Task: estimate the PBEsol result for a freestanding sheet of TiSSe (biaxially strained in plane by +3%) (remark: doubtful).
Answer: density of states within about 0.2 eV of the Fermi level 0.185 states/eV per atom

Q: What does BLYP+U give for MgMnF4 (Cmmm)?
A: The electron effective mass is 0.53 electron masses.

Task: estimate the PBE+D3(BJ) result for ZrTe2 (P-3m1).
Answer: lowest optical phonon at the zone centre (negative if imaginary) 101.5 cm⁻¹

Q: What does r2SCAN give for HgZnS2 (Cm) (-1.5% uniaxial strain along [010])?
A: The lattice constant a is 14.83 Å, the lattice constant b is 3.908 Å, the lattice constant c is 9.669 Å, the density is 6.084 g/cm³, the mean distance to the nearest neighbour is 2.409 Å and the shortest distance from Hg to its first shell of neighbours is 2.511 Å.